DFT results

When CuCoAl2 [P4/mmm] is calculated with DFT (r2SCAN), the average DOS within approximately ±0.2 eV of the Fermi level is 0.446 states/eV per atom and the average Fermi velocity is 4.479 10⁵ m/s.